At the mBEEF level, neutral antisite Al on the Fe sublattice (site 1 of 3) in AlPt3Fe2 [Cmmm] (36-atom simulation cell) shows an electronic DOS in a window of about ±0.4 eV centered on the Fermi energy of 0.450 states/eV per atom, a spin polarization ratio near the Fermi energy of -44.76 %, a net spin magnetic moment per cell of 37.59 μB and a maximum site-projected spin moment of 3.220 μB.
According to r2SCAN+D3(BJ)-ATM, the neutral Pd vacancy (site 1 of 5) in Bi3Pd12Zr [P4/mmm] (32-atom simulation cell) has an electronic DOS in a window of about ±0.4 eV centered on the Fermi energy of 0.519 states/eV per atom.